DFT results

oxygen-vacancy–fluorine complex near the interface of an amorphous Al2O3 film on amorphous InGaZnO4, 6.4 Å into the amorphous InGaZnO4 from interface 1 by DFT-HSE06 (remark: one site in one model) -> net spin magnetic moment in charge state +1 0.00 μB, shortest bond length of the F atom, to Zn, charge state +1 2.023 angstrom, IAO-based partial atomic charge on F at total charge +1 -0.61 e
Y on Hf's site in free-standing monolayer 1T-HfS2 by DFT-HSE06 (remark: such sites, shapes and spins missed their lab check) -> total magnetic moment (spin only) in charge state +1 0.0 μB, nearest-neighbor distance of the Y atom (to S) in the +1 charge state 2.63 angstrom, Bader charge of the Y atom in charge state +1 1.99 e, total magnetic moment (spin only) in charge state -1 0.0 μB, nearest-neighbor distance of the Y atom (to S) in the -1 charge state 2.69 angstrom, Bader charge of the Y atom in charge state -1 2.00 e
H_i close to the Si(001)–Al2O3 boundary, 1.5 Å into the amorphous Al2O3 from interface 2, the lower (001) face of Si against Al2O3, bonded to 1 O at charge +1, bonded to 1 Si at charge -1 by DFT-HSE06 (remark: one site in one model; its depth differs with its charge) -> net spin magnetic moment in charge state -1 0.00 μB, shortest bond length of the H atom, to Si, charge state -1 1.536 angstrom, IAO-based partial atomic charge on H at total charge -1 -0.20 e
interstitial O near the interface of SiO2 on Si(001) under 1.5% biaxial compression, 0.1 Å into the Si from interface 1, bonded to 2 Si at charge 0, bonded to 2 Si at charge -2 by DFT-HSE06 (remark: one site in one model) -> net spin magnetic moment in charge state -2 0.00 μB, shortest bond length of the O atom, to Si, charge state -2 1.616 angstrom, IAO-based partial atomic charge on O at total charge -2 -0.92 e
missing O atom near the interface of amorphous HfO2 with amorphous In2O3, 3.0 Å into the amorphous HfO2 from interface 2, at a site bonded to 3 Hf by DFT-HSE06 (remark: one site in one model) -> net spin magnetic moment in charge state +2 0.00 μB, shortest Hf-Hf distance across the vacancy in charge state +2 3.42 angstrom
O vacancy near the interface of a Hf0.5Zr0.5O2 and SiO2 bilayer on Si(001), Hf0.5Zr0.5O2 outermost, 0.9 Å into the amorphous Hf0.5Zr0.5O2 from interface 3, the second interface of SiO2 with Hf0.5Zr0.5O2, at a site bonded to 1 Si + 2 Zr by DFT-HSE06 (remark: one site in one model) -> net spin magnetic moment in charge state +1 1 μB, d_min(Si-Zr) across the vacancy, q = +1 3.46 angstrom, highest Hirshfeld atomic spin density, on Si, q = +1 0.52 μB
unsaturated bond on a C atom bonded to three Si atoms, close to the interface of SiO2 on the polar faces of 4H-SiC, model 4, 0.9 Å into the 4H-SiC from interface 2, the C face, (000-1), of 4H-SiC against SiO2 by DFT-HSE06 (remark: one site in one model) -> net spin magnetic moment in charge state 0 1 μB, shortest bond length of the C atom, to Si, charge state 0 1.85 angstrom, IAO-based partial atomic charge on C at total charge 0 -0.83 e, highest Hirshfeld atomic spin density, on C, q = 0 0.60 μB
unsupported puckered GeSe monolayer with two adjacent Se atoms removed from the same plane by DFT-HSE06 (remark: the same atoms are lower as another defect; such sites, shapes and spins missed their lab check) -> total magnetic moment (spin only) in charge state +2 0.0 μB, total magnetic moment (spin only) in charge state +1 1 μB, total magnetic moment (spin only) in charge state 0 0.0 μB, total magnetic moment (spin only) in charge state -1 1 μB, total magnetic moment (spin only) in charge state -2 0.0 μB
copper atom replacing molybdenum in a free-standing 2H-MoS2 monolayer by DFT-HSE06 (remark: the spin is unsure; may be a broken-symmetry spin state; such sites, shapes and spins missed their lab check) -> total magnetic moment (spin only) in charge state -2 1 μB
oxygen vacancy near the a-SiO2/a-InGaZnO4 interface (model 2), 2.3 Å into the amorphous InGaZnO4 from interface 1, at a site bonded to 1 Ga + 1 In + 1 Zn by DFT-HSE06 (remark: one site in one model; the defect moves or rebonds away from this site) -> net spin magnetic moment in charge state +2 0.00 μB, d_min(Ga-Zn) across the vacancy, q = +2 3.26 angstrom
hydrogen interstitial close to the amorphous Al2O3/amorphous In3GaZn2O8 interface, 2.3 Å into the amorphous Al2O3 from interface 1, bonded to 1 O at charge +1, bonded to 1 Ga + 1 In at charge -1 by DFT-HSE06 (remark: one site in one model; its depth differs with its charge) -> net spin magnetic moment in charge state -1 0.00 μB, shortest bond length of the H atom, to In, charge state -1 1.694 angstrom, IAO-based partial atomic charge on H at total charge -1 -0.16 e
one He atom on free-standing graphene with a single C vacancy, in its physisorption well by RPBE-D3(0) on r2SCAN+rVV10 geometries -> total spin magnetic moment 1.96 μB
S vacancy with added 2 F near the interface of amorphous SiO2 on monolayer MoS2, 1.5 Å into the monolayer MoS2 from interface 1 by HSE06+D3(BJ) (remark: one site in one model) -> net spin magnetic moment in charge state -2 0.00 μB
vacancy of S beside a vacancy of S across the layer in free-standing monolayer 2H-WS2 by DFT-HSE06 (remark: such sites, shapes and spins missed their lab check) -> total magnetic moment (spin only) in charge state 0 0.0 μB, total magnetic moment (spin only) in charge state -1 1 μB
H_i close to the Si(001)–Si4O5N2 boundary, 4.3 Å into the amorphous Si4O5N2 from interface 1, bonded to 1 N at charge +1, bonded to 1 Si at charge -1 by DFT-HSE06 (remark: one site in one model) -> net spin magnetic moment in charge state -1 0.00 μB, shortest bond length of the H atom, to Si, charge state -1 1.495 angstrom, IAO-based partial atomic charge on H at total charge -1 -0.25 e
oxygen interstitial close to the amorphous Al2O3/amorphous InGa3Zn2O8 interface, 1.6 Å into the amorphous InGa3Zn2O8 from interface 2, bonded to 1 O at charge +2, bonded to 2 Ga + 1 Zn at charge -2 by DFT-HSE06 (remark: one site in one model) -> net spin magnetic moment in charge state -1 1 μB, shortest bond length of the O atom, to Zn, charge state -1 1.995 angstrom, IAO-based partial atomic charge on O at total charge -1 -0.66 e, highest Hirshfeld atomic spin density, on O, q = -1 0.73 μB
substitutional Cl on the Se site in freestanding InSe monolayer by DFT-HSE06 (remark: a carrier spreads over the cell; such sites, shapes and spins missed their lab check) -> total magnetic moment (spin only) in charge state 0 1 μB, nearest-neighbor distance of the Cl atom (to In) in the 0 charge state 2.72 angstrom, Bader charge of the Cl atom in charge state 0 -0.67 e
near-interface O vacancy with 2 N substituted for 2 O beside it, for amorphous HfO2 on amorphous InGaZn4O7, 0.2 Å into the amorphous HfO2 from interface 1 by DFT-HSE06 (remark: one site in one model; the defect moves or rebonds away from this site) -> net spin magnetic moment in charge state +2 0.00 μB
Si0.75Ge0.25(110)/SiO2 interface with Si0.75Ge0.25 pseudomorphically strained to Si, Si dangling bond (backed by three Si, a centre of the Pb family) with added F near the interface, 0.8 Å into the Si0.75Ge0.25 from interface 2 by DFT-HSE06 (remark: one site in one model) -> net spin magnetic moment in charge state 0 0.00 μB, shortest bond length of the F atom, to Si, charge state 0 1.603 angstrom, IAO-based partial atomic charge on F at total charge 0 -0.53 e
substitutional Zn on the Ga site in freestanding GaSe monolayer by DFT-HSE06 (remark: such sites, shapes and spins missed their lab check) -> total magnetic moment (spin only) in charge state -1 0.0 μB, nearest-neighbor distance of the Zn atom (to Ga) in the -1 charge state 2.44 angstrom, Bader charge of the Zn atom in charge state -1 0.60 e
oxygen-vacancy–hydrogen complex near the interface of an amorphous HfO2 film on amorphous InGa3Zn2O8, 5.8 Å into the amorphous HfO2 from interface 1 by DFT-HSE06 (remark: one site in one model; the passivant doesn't stay bonded at the defect) -> net spin magnetic moment in charge state +3 0.00 μB, shortest bond length of the H atom, to O, charge state +3 0.966 angstrom, IAO-based partial atomic charge on H at total charge +3 0.39 e
Pd on Pt's site beside a vacancy of Se in free-standing monolayer 1T-PtSe2 by DFT-HSE06 (remark: such sites, shapes and spins missed their lab check) -> total magnetic moment (spin only) in charge state +1 1 μB, nearest-neighbor distance of the Pd atom (to Se) in the +1 charge state 2.48 angstrom, Bader charge of the Pd atom in charge state +1 0.20 e, nearest-neighbor distance of the Pd atom (to Se) in the 0 charge state 2.46 angstrom, Bader charge of the Pd atom in charge state 0 0.21 e, total magnetic moment (spin only) in charge state -1 1 μB
a Si dangling bond (backed by three N) with added O near the interface of SiO2 on Si3N4, 2.0 Å into the amorphous Si3N4 from interface 1 by DFT-HSE06 (remark: one site in one model; the defect moves or rebonds away from this site) -> net spin magnetic moment in charge state -1 0.00 μB, shortest bond length of the O atom, to H, charge state -1 0.998 angstrom, IAO-based partial atomic charge on O at total charge -1 -0.86 e
hydrogen interstitial close to the amorphous HfO2/amorphous SiO2 interface, 0.7 Å into the amorphous SiO2 from interface 2, bonded to 1 O at charge +1, bonded to 1 Hf at charge -1 by DFT-HSE06 (remark: one site in one model; its depth differs with its charge) -> net spin magnetic moment in charge state +1 0.00 μB, shortest bond length of the H atom, to O, charge state +1 0.967 angstrom, IAO-based partial atomic charge on H at total charge +1 0.40 e
one Cl atom on free-standing monolayer h-BN with a divacancy, where it lands by HSE06-D3(BJ) on r2SCAN+rVV10 geometries (remark: bonds of the sheet break open) -> total spin magnetic moment 1 μB, computed Γ–Γ electronic gap with 70 membrane atoms per supercell 2.69 eV
nickel atom replacing selenium in a free-standing 2H-MoSe2 monolayer by DFT-HSE06 (remark: the spin is unsure; such sites, shapes and spins missed their lab check) -> total magnetic moment (spin only) in charge state -1 3 μB
OH_Se defect in free-standing single-layer 2H-WSe2 by DFT-HSE06 (remark: such sites, shapes and spins missed their lab check) -> total magnetic moment (spin only) in charge state +1 0.0 μB, total magnetic moment (spin only) in charge state 0 1 μB, total magnetic moment (spin only) in charge state -1 0.0 μB
oxygen interstitial close to the amorphous HfO2/amorphous InGaZnO4 interface, 0.5 Å into the amorphous HfO2 from interface 1, bonded to 1 O + 1 Zn at charge +2, bonded to 1 Hf + 1 In + 1 Zn at charge -2 by DFT-HSE06 (remark: one site in one model) -> net spin magnetic moment in charge state 0 0.00 μB, shortest interatomic distance from the O atom to a bonded neighbor, O, charge state 0 1.455 angstrom, IAO-based partial atomic charge on O at total charge 0 -0.54 e
hydrogen-decorated oxygen vacancy close to the a-Al2O3/bixbyite-In2O3(001) interface, 2.4 Å into the bixbyite In2O3 from interface 1 by DFT-HSE06 (remark: one site in one model; the passivant doesn't stay bonded at the defect; its depth differs with its charge) -> net spin magnetic moment in charge state +3 0.00 μB, shortest bond length of the H atom, to O, charge state +3 0.990 angstrom, IAO-based partial atomic charge on H at total charge +3 0.38 e
substrate-free 1L h-BN with one adsorbed Br atom by DFT-HSE06 (remark: such sites, shapes and spins missed their lab check) -> total magnetic moment (spin only) in charge state -1 0.0 μB
oxygen interstitial close to the amorphous HfO2/amorphous In3GaZn2O8 interface, 1.8 Å into the amorphous In3GaZn2O8 from interface 1, bonded to 1 Hf + 1 O at charge +2, bonded to 1 Hf + 2 Zn at charge -2 by DFT-HSE06 (remark: one site in one model; its depth differs with its charge) -> net spin magnetic moment in charge state -2 0.00 μB, shortest bond length of the O atom, to Hf, charge state -2 1.927 angstrom, IAO-based partial atomic charge on O at total charge -2 -1.06 e
one silicon atom on free-standing single-layer hexagonal BN containing a single nitrogen vacancy, the relaxed defect's two sides differ, and one is called the upper, where it lands from below by RPBE-D3(0) on r2SCAN+rVV10 geometries -> total spin magnetic moment 1 μB